Task: estimate the r2SCAN+rVV10 result for Bi_3 cluster on the hydroxylated (-111) surface of monoclinic HfO2 with 2.3 nm⁻² terminal OH and 2.3 nm⁻² bridging OH (lowest-energy structure lying parallel to the surface).
Answer: shortest Bi-Bi distance within the cluster 2.89 Å, shortest distance to a surface O atom 2.34 Å, net Bader charge on the cluster 0.15 e, net Hirshfeld spin moment on the cluster 0.7 μB and adhesion energy against the free cluster frozen in this shape (positive if bound) 1.29 eV